DFT results

CdHg4S2Se3 (Imm2) by HSE => calculated max. energy gap near E_F 0.305 eV, calculated energy gap between occupied and unoccupied states 0.305 eV
Ca6ZrSe8 (Fm-3m) by HSE => calculated max. energy gap near E_F 2.538 eV, calculated energy gap between occupied and unoccupied states 2.538 eV
matlockite-type calcium hydride chloride, Ca-site Lu, substitution level 1/8 by MS-PBEl => calculated max. energy gap near E_F 4.021 eV, calculated energy gap between occupied and unoccupied states 0.131 eV
RbK2SbBr6 (R3), Br-site Se (site 2 of 2), substitution level 1/18 by HSE => calculated max. energy gap near E_F 2.606 eV, calculated energy gap between occupied and unoccupied states 0.896 eV, total magnetization of the cell 1 Bohr magnetons, largest atomic spin magnetic moment 0.177 Bohr magnetons